First-principles data

AlMe3 adsorbed on fluorinated bixbyite In2O3(111), with 10.1 F per nm², coverage 0.56 per nm², intact | ωB97M-V//r2SCAN+rVV10 (remark: not checked against measurements; partly dissociated, with a bond stretched by over 18%; one of several forms of this termination; counts from the monomer, though the vapour can be largely dimers; at best metastable, as a reacted form is lower in r2SCAN+rVV10) | E_ad (negative values indicate attraction to the surface): -2.18 eV